* amorphous mixed oxide of indium, gallium and zinc in the atomic proportions 4:1:1, In atom (with a share of the trapped electrons; neighbours O at 2.07, 2.21, 2.21, 2.38 and 2.42 Å; nearest metal Ga at 2.86 Å; 1.81 Å from the defect) at an O vacancy with one H 3.7 Å away (charge -1; as H on metal; the missing O was bonded to 4 In; the metals nearest to the vacant site are Ga at 1.7 Å, In at 1.7 Å, In at 1.8 Å, In at 3.2 Å and Zn at 3.6 Å): r²SCAN (remark: a learned potential made the glass; it may ionize in a larger cell; metals trap two of the electrons, and in HSE06 such forms are almost never as stable as charge +1) ns(defect) − ns(no defect) within the same atom's sphere 0.06
* amorphous mixed oxide of indium, gallium and zinc in the atomic proportions 2:1:2, In atom (with a share of the trapped electrons; neighbours O at 2.15, 2.19, 2.20 and 2.57 Å; nearest metal In at 2.93 Å; 1.46 Å from the defect) at an O vacancy (charge 0; the missing O was bonded to 2 In and 1 Ga; nearest metals In at 1.5 Å, In at 2.0 Å, Ga at 2.1 Å, Ga at 3.2 Å and Zn at 3.4 Å): r²SCAN (remark: a learned potential made the glass) ns(defect) − ns(no defect) within the same atom's sphere 0.13
* non-crystalline Ga-Zn oxide of metal composition Ga:Zn = 1:5, Zn atom (with a share of the trapped electrons; neighbours O at 1.92, 1.94 and 2.01 Å; nearest metal Zn at 2.47 Å; 4.43 Å from the defect) at interstitial H (charge -1; as a hydroxyl; nearest metals Ga at 2.2 Å, Ga at 2.5 Å, Zn at 2.6 Å, Zn at 2.6 Å and Zn at 2.9 Å): r²SCAN (remark: a learned potential made the glass; it may ionize in a larger cell; metals trap two of the electrons, and in HSE06 such forms are almost never as stable as charge +1) ns(defect) − ns(no defect) within the same atom's sphere 0.06
* non-crystalline Ga-Zn oxide of metal composition Ga:Zn = 2:1, Ga atom (with a share of the trapped electrons; neighbours O at 1.84, 1.95 and 2.07 Å; nearest metal Ga at 2.64 Å; 1.54 Å from the defect) at an O vacancy (charge 0; the missing O was bonded to 3 Ga; nearest metals Ga at 1.4 Å, Ga at 1.5 Å, Ga at 2.8 Å, Ga at 3.4 Å and Ga at 3.6 Å): r²SCAN (remark: a learned potential made the glass; includes a lasting rearrangement of the glass) ns(defect) − ns(no defect) within the same atom's sphere 0.06